We ran RPBE-D3//r2SCAN+rVV10 on CH3 adsorbed on hydroxylated monoclinic ZrO2(-111), with 4.5 bridging OH per nm² (coverage 0.75 per nm², intact) (remark: not checked against measurements) and found that its adsorption energy E_ads (negative = exothermic) is -0.38 eV. When MeSO3H adsorbed on amorphous SiO2 with 2.1 OSiMe3 and 2.1 OH per nm² (molecular adsorption, coverage 0.69 nm⁻²) is calculated with r2SCAN+rVV10 (remark: not checked against measurements; distant slab atoms move, so it may depend on the cell's size; one small patch, and a learned potential made the glass; the surface is metastable, as it has a lower form), the adsorption energy E_ads (negative = exothermic) is -0.97 eV. We ran rev-vdW-DF2//r2SCAN+rVV10 on MgCp2 adsorbed on hydroxylated monoclinic HfO2(-111), with 2.3 terminal OH, 2.3 bridging OH and 2.3 H2O per nm² (molecular adsorption, coverage 0.76 nm⁻²) (remark: not checked against measurements; partly dissociated, with a bond stretched by over 18%; a bond of the surface opens) and found that its adsorption energy E_ads (negative = exothermic) is -1.12 eV. When SiF3N(CH3)2* on Ni/Si-terminated NiSi(111) is calculated with r2SCAN+rVV10//rev-vdW-DF2 (remark: the same calculation in rev-vdW-DF2 missed its lab check), the E_ads (negative if bound) is -0.88 eV and the formation energy referenced to gas-phase CH4, NH3, SiH4, HF and H2 is -3.53 eV. When CH2 adsorbed on bare Rh(111) (coverage 1.01 per nm², intact) is calculated with r2SCAN+rVV10 (remark: this method missed its lab check; at best metastable, as a reacted form is lower in r2SCAN+rVV10), the adsorption energy E_ads (negative = exothermic) is -4.32 eV. We ran RPBE-D3//r2SCAN+rVV10 on atomic H adsorbed on β-Si3N4(0001) with 6.0 Si-H and 6.0 NH per nm² (surface coverage 0.67 /nm²) (remark: not checked against measurements) and found that its adsorption energy E_ads (negative = exothermic) is -0.09 eV and its E(adsorbate/surface) − E(surface) − ½E(H2) is 2.20 eV. We ran RPBE-D3//r2SCAN+rVV10 on BMe3 adsorbed on bare Si(100), with buckled dimers (p(2×2)) (molecular adsorption, coverage 0.85 nm⁻²) (remark: the same calculation in r2SCAN+rVV10 missed its lab check; at best metastable, as a reacted form is lower in r2SCAN+rVV10) and found that its adsorption energy E_ads (negative = exothermic) is -0.54 eV. We ran rev-vdW-DF2 on SF6 adsorbed on the bare (0001) facet of Co (molecular adsorption, coverage 1.19 nm⁻²) (remark: the same calculation in r2SCAN+rVV10 missed its lab check; at best metastable, as a reacted form is lower in r2SCAN+rVV10) and found that its adsorption energy E_ads (negative = exothermic) is -0.19 eV. We ran ωB97M-V//r2SCAN+rVV10 on C2H6 at the OH-terminated 4H-SiC(0001) surface, one OH per topmost Si (molecular adsorption, coverage 1.02 nm⁻²) (remark: not checked against measurements; an idealized termination) and found that its adsorption energy E_ads (negative = exothermic) is -0.22 eV. We ran r2SCAN+rVV10//rev-vdW-DF2 on cyclo[CH2CH2CH2CHCH] adsorbed on Ru(10-11) (remark: the same calculation in rev-vdW-DF2 missed its lab check) and found that its E_ads (negative if bound) is -2.09 eV and its reaction energy of formation from gaseous CH4 and gaseous H2 is 3.33 eV. We ran optB88-vdW//rev-vdW-DF2 on Al(CH3CH(CH2)CH3)2I adsorbed on Al-terminated θ-CuAl2(001) (remark: the same calculation in rev-vdW-DF2 missed its lab check) and found that its E_ads (negative if bound) is -1.83 eV and its ΔE_form (ref. Al(s), CH4(g), HI(g), H2(g)) is 2.06 eV. When GaMe3 adsorbed on Ge(100)-(2×1), with one H on each dimer atom (molecular adsorption, coverage 0.78 nm⁻²) is calculated with r2SCAN+rVV10 (remark: not checked against measurements; at best metastable, as a reacted form is lower in r2SCAN+rVV10), the adsorption energy E_ads (negative = exothermic) is -0.52 eV. We ran r2SCAN+rVV10//rev-vdW-DF2 on MoCl4 adsorbed on NH-precovered Mo(110) with 7.1 NH per nm² (surface cell area 1.12 nm²) (remark: the same calculation in rev-vdW-DF2 missed its lab check on clean surfaces; the layer rearranges into a higher form than its reference, and a lower one may exist; it may split as it lands; the layer has a lower arrangement that the search missed; the search may have missed a lower arrangement of the layer) and found that its E_ads (negative if bound) is -5.05 eV. We ran vdW-DF2 on Hf(OiPr)4 adsorbed on bare β-Mo2N(001) (molecular adsorption, coverage 0.69 nm⁻²) (remark: the same calculation in r2SCAN+rVV10 missed its lab check; counts from the monomer, though the vapour can be largely dimers; the surface is metastable, as it has a lower form) and found that its adsorption energy E_ads (negative = exothermic) is -2.92 eV. We ran optB88-vdW//rev-vdW-DF2 on Co(CO)4 on Si-precovered (16.1 nm⁻²), Si-terminated CoSi2(111) (surface cell area 1.12 nm²) (remark: the same calculation in rev-vdW-DF2 missed its lab check on clean surfaces) and found that its E_ads (negative if bound) is -1.69 eV and its E_ads − E_ads(clean surface), positive if weaker is 0.12 eV. We ran r2SCAN+rVV10 on F2 on fluorinated alpha-Al2O3(0001) with 15.3 bridge-bonded F per nm² (molecular adsorption, coverage 0.73 nm⁻²) (remark: not checked against measurements) and found that its adsorption energy E_ads (negative = exothermic) is -0.12 eV.